Calculated properties

[r2SCAN] AuCu6Sn5 (P-6m2), neutral Cu vacancy defect (site 2 of 3), 36 atoms per supercell: density of states within about 0.4 eV of the Fermi level = 0.359 states/eV per atom
[HSE12s+SOC] Sn3S3Se2Te (Cm), sheet, 2 layers (remark: doubtful): electron affinity = 5.79 eV
[PET-OMat-S (machine-learned potential)] Zr2AuC (Cmcm): formation energy = -0.80 eV per atom
[HSE06] In3Al2As3Sb2 (Imm2): theoretical smallest direct gap = 0.844 eV
[HISS] RuRh3 (P63/mmc), (0001) surface, 6.5 Å film (remark: doubtful: it includes the strain energy of another functional's geometry): surface energy = 2.44 J/m²
[r2SCAN] Mg3La, (0001) film, about 8 Å thick, with Sc for the outermost La: work function = 3.67 eV
[r2SCAN] chalcopyrite ZnSnP2: lattice constant a = 5.655 Å, lattice constant c = 11.31 Å [experiment: a = 5.65, c = 11.3 Å (chalcopyrite, 298 K)]
[r2SCAN] BaTiV2O8 (C2/m): transverse speed of sound in a polycrystal = 2.895 km/s, elastic Debye temperature = 385.5 K